First-principles data

crystal, case, functional, remark, result
a-HfO2/a-InGaZnO4 stack, O atom (bonded to 1 Zn at 2.06 Å and 3 In at 2.12 to 2.18 Å; 5.3 Å from the defect's centre; 4.7 Å into the amorphous InGaZnO4 from the other interface) at an O vacancy (charge +2; 6.3 Å into the amorphous InGaZnO4 from the interface) in a stack, HSE06 ΔSCF, atoms' shifts narrowly missed their lab check; one small model of the interface; includes a wider rearrangement of the stack; atoms move off their sites, O 1s CLS vs. mean BE inside defect-free a-InGaZnO4 0.34 eV
antiferrodistortive strontium titanium oxide, "Rh(Ti), charge -1, atom: O with 1 Ti at 1.88 Å, 1 Rh at 2.00 Å and 4 Sr at 2.68 to 2.84 Å, 2.0 Å from the defect", PBEsol ΔSCF on r²SCAN geometries, such values missed their lab check, O 1s binding energy shift with respect to the corresponding site in the pristine bulk 0.40 eV; O 1s core-level shift with respect to the site-averaged pristine bulk value 0.39 eV